When tetragonal strontium hafnate in I4/mcm is calculated with an estimate of Ce³⁺'s light (r2SCAN+U ΔSCF and a learned potential's force constants, scaled to measurement), the estimated Ce³⁺ 5d→4f emission energy is 3.64 eV. When U2Co3Si in P63/mmc is calculated with DFT (r2SCAN), the volume is 14.1 A^3/atom. We ran DFT (r2SCAN) on the (401) face of La2HgO2S2 in C2/m and found that its surface formation energy is 0.59 J/m². When PdCu6 in R-3m is calculated with r2SCAN-L, the net magnetization is 0.00 μ_B/atom. When La7In3 in Cmmm is calculated with r2SCAN+rVV10, the weighted surface energy γ̄ (Wulff shape) is 0.90 J/m², the flatness of the equilibrium crystal shape is 1.098, the crystal elongation from the Wulff construction is 1.05, the sphericity (Wulff construction) is 0.93 and the formation energy ΔEf for a 5 nm crystallite is -0.185 eV atom⁻¹. We ran r2SCAN with the RPA's correction on Ni5Pt in Cmmm and found that its average E_f of a set of vacancies after RPA correction is 1.24 eV. When Cu16In8Al7AsSe16S16 in P1 is calculated with r2SCANh, the volume is 21.5 A^3/atom. We ran r2SCAN+rVV10 on the (110) face of bismuth tungstate (Bi2WO6) in C2/m (remark: about 0.4 eV more on a face of like energy; the crystal distorts in a learned potential) and found that its ionization energy (IE) calculated with a semilocal XC functional is 6.19 eV and its depth of the conduction band minimum below the vacuum level in semilocal DFT is 3.84 eV. When Zr3BSe3 in P21/m is calculated with DFT (r2SCAN), the formation enthalpy is -1.40 eV atom⁻¹. When the (110) face of LiZrCu4 in F-43m is calculated with DFT (r2SCAN), the electron work function is 4.26 eV. When dysprosium niobate (DyNbO4) in C2/c is calculated with hybrid DFT (HSE06), the ρ_calc is 7.23 g/cc and the energy relative to competing phases is -103 meV/atom. We ran r2SCAN+rVV10 on the (100) surface of Sc2AgAl in P4/mmm and found that its surface formation energy is 1.73 J/m².